A nanosheet of BiSb3Se4Te2 (in-plane strain: +1.6%, biaxial) was studied in r2SCAN+rVV10, where its E_vac − E_VBM equals 5.90 eV.
A sheet of CoCl2 was studied in GGA-PBE, where its E_vac − E_VBM equals 6.30 eV.
A nanosheet of S8Sn2TiZr (in-plane strain: +2%, biaxial) was studied in optB88-vdW, where its E_vac − E_VBM equals 7.00 eV.
A nanosheet of tin monosulfide (SnS) was studied in HSE06, where its E_vac − E_VBM equals 4.75 eV.
Within LDA, a nanosheet of Sb2SeTe2 (in-plane strain: -1.5%, biaxial) (remark: doubtful) is found to have an E_vac − E_VBM of 5.44 eV.
Within r²SCAN, a sheet of InSe is found to have an E_vac − E_VBM of 6.23 eV.
A nanosheet of ordered InTe0.5Se0.5 was studied in r²SCAN (remark: doubtful), where its E_vac − E_VBM equals 5.67 eV.
Within LAK, a nanosheet of SSe5Sn3 (in-plane strain: -1%, biaxial) (remark: doubtful) is found to have an E_vac − E_VBM of 6.47 eV.
A nanosheet of ordered In0.5Ga0.5Te was studied in PBEsol+D3 (remark: doubtful), where its E_vac − E_VBM equals 5.18 eV.
Within GGA-PBE, a sheet of Sn2SSe is found to have an E_vac − E_VBM of 4.47 eV.
A nanosheet of ordered MoS0.5Se1.5 (in-plane strain: -0.8%, biaxial) was studied in GGA-PBEsol (remark: doubtful), where its E_vac − E_VBM equals 5.62 eV.
Within SCAN, a sheet of As4S3Se3 is found to have an E_vac − E_VBM of 5.77 eV.
Within GGA-PBE, a nanosheet of Cl4Cr3InO4 (remark: doubtful) is found to have an E_vac − E_VBM of 5.74 eV.
A nanosheet of BrGaS (cell parameters taken from CrSBr) was studied in PW91, where its E_vac − E_VBM equals 5.97 eV.
Within GGA-PBEsol, a nanosheet of gallium selenide (GaSe) is found to have an E_vac − E_VBM of 5.53 eV.
A nanosheet of molybdenum ditelluride (MoTe2) (uniaxial ε = +1.2% along the shortest lattice translation) was studied in PBE0@PBE, where its E_vac − E_VBM equals 5.39 eV.
Within PBE0@PBE, a nanosheet of ordered W0.5Mo0.5Se2 (cell parameters taken from WMoS4) is found to have an E_vac − E_VBM of 5.63 eV.
A sheet of PbO (+0.5% biaxial strain in its plane) was studied in TPSS, where its E_vac − E_VBM equals 4.51 eV.
A sheet of CuInP2Se6 (+1% uniaxial strain along a shortest lattice vector) was studied in GGA-PBEsol, where its E_vac − E_VBM equals 5.03 eV.
A nanosheet of ordered GeTe0.75S0.25 (in-plane strain: +2.4%, biaxial) was studied in PBE+rVV10L, where its E_vac − E_VBM equals 4.60 eV.
A nanosheet of As3P3Pb2Si4 (cell parameters taken from Si4Ge2As3P3) was studied in LDA (remark: doubtful), where its E_vac − E_VBM equals 5.02 eV.
A nanosheet of bismuth chloride (BiCl3) (in-plane strain: +2.4%, biaxial) was studied in PBEsol+D3, where its E_vac − E_VBM equals 7.66 eV.
A sheet of PbSnNF (+2.4% biaxial strain in its plane) was studied in GGA-PBEsol (remark: doubtful), where its E_vac − E_VBM equals 4.88 eV.
A nanosheet of boron phosphide (BP) was studied in PBEsol+D3(BJ), where its E_vac − E_VBM equals 5.15 eV.